Computed values

[DFT-PBEsol] Co2NiCuAl4 (P4/mmm), V_Al (q = 0), 32-atom cell, μ_i = μ_i(pure element): formation energy = 2.6 eV
[r2SCAN+SOC] BaNi2Ga2 (Cmcm), B_i (q = 0), 30-atom cell, μ_i = μ_i(pure element) (remark: doubtful: it includes the strain energy of another functional's geometry): formation energy = 0.3 eV
[SevenNet-l3i5 (machine-learned potential)] WMo3Se2Te6 (Cm), Se_Te (q = 0) (site 4 of 6), 24-atom cell, μ_i = μ_i(pure element) (remark: doubtful: it includes the strain energy of another functional's geometry): formation energy = -0.6 eV
[DFT-HSE06] Hf4ZrCN4 (I4mm), neutral C vacancy, 50-atom cell, from the pure elements (remark: doubtful: it includes the strain energy of another functional's geometry): formation energy = 2.0 eV
[r2SCAN+rVV10] rhombohedral BN, H_i (q = 0), 50-atom simulation cell, B-rich chemical potentials: formation energy = 3.4 eV
[DFT (LDA)] Zn7S6Se (R3m), neutral S vacancy (site 6 of 6), 42-atom cell, from the pure elements (remark: doubtful: it includes the strain energy of another functional's geometry): formation energy = 4.4 eV
[SevenNet-l3i5 (machine-learned potential)] Mg4Co (I4/m), V_Co (q = 0), 60-atom simulation cell, Co-rich chemical potentials: formation energy = 0.0 eV
[SevenNet-l3i5 (machine-learned potential)] Ga7P3As2Sb2 (P1), neutral Ga vacancy (site 1 of 7), 28-atom cell, from the pure elements: formation energy = 1.7 eV
[DFT-HSE06] In5AlAs4Sb2 (P1), V_As (q = 0) (site 1 of 4), 24-atom cell, μ_i = μ_i(pure element) (remark: doubtful: it includes the strain energy of another functional's geometry): formation energy = 2.6 eV
[mBEEF] Y4AuAg3 (P4/mmm), neutral Au interstitial, 32-atom cell, from the pure elements (remark: doubtful: it includes the strain energy of another functional's geometry): formation energy = 0.8 eV
[DFT-HSE06] Ba8Au5Ag (I-4), Ag_Au (q = 0) (site 1 of 2), 28-atom cell, μ_i = μ_i(pure element) (remark: doubtful: it includes the strain energy of another functional's geometry): formation energy = 1.0 eV
[PET-OMat-S (machine-learned potential)] InGaMgO4 (R3m), neutral Mg-on-Ga antisite, 28-atom cell, from the pure elements: formation energy = 0.0 eV
[GAM] CuGaSiSe4 (I-4), V_Si (q = 0), 35-atom cell, μ_i = μ_i(pure element): formation energy = 2.3 eV
[DFT-HSE06] Cr2GaSe4 (Fd-3m), Ar_i (q = 0), 28-atom cell, μ_i = μ_i(pure element) (remark: doubtful: it includes the strain energy of another functional's geometry): formation energy = 3.2 eV
[r2SCAN+D3(BJ)] TaTi2SnS8 (C2/m), V_S (q = 0) (site 3 of 4), 24-atom cell, μ_i = μ_i(pure element): formation energy = 2.0 eV
[DFT-r2SCAN] Rh3NiB2 (C2/m), V_Ni (q = 0), 36-atom cell, μ_i = μ_i(pure element): formation energy = 0.7 eV
[PET-MAD-S 1.6 (machine-learned potential)] HfTiMo2N2 (Pm), B_i (q = 0), 24-atom cell, μ_i = μ_i(pure element): formation energy = 0.2 eV
[MS2] Cd2HgS2Te (Imm2), V_Cd (q = 0), 30-atom cell, μ_i = μ_i(pure element) (remark: doubtful: it includes the strain energy of another functional's geometry): formation energy = 2.9 eV
[DFT-r2SCAN] MgCd2S3 (Cm), V_S (q = 0) (site 1 of 6), 36-atom cell, μ_i = μ_i(pure element): formation energy = 4.1 eV
[r2SCAN+D3(BJ)] HfPtS4 (P-3m1), V_S (q = 0) (next to 3 Hf), 24-atom cell, μ_i = μ_i(pure element): formation energy = 4.5 eV
[PET-OMat-S (machine-learned potential)] ordered Ga0.5Al0.5As (P3m1), V_Al (q = 0) (site 2 of 3), 36-atom cell, μ_i = μ_i(pure element): formation energy = 3.6 eV
[DFT-PBEsol] WIr2Rh (Amm2), W_Rh (q = 0), 32-atom cell, μ_i = μ_i(pure element): formation energy = 0.3 eV
[DFT-PBEsol] Li3LaAt6 (C2), La_Li (q = 0) (site 2 of 3), 30-atom cell, μ_i = μ_i(pure element): formation energy = 0.7 eV
[DFT-r2SCAN] Y3Sc4AlN8 (P2), Al_Sc (q = 0) (site 4 of 4), 32-atom cell, μ_i = μ_i(pure element): formation energy = 2.2 eV